trigonal SnGe₂S₃ (P3m1) by PBEsol (remark: doubtful: the gap is so narrow that the bands may be inverted) -> mh* (harmonic average over directions) 0.114 m_e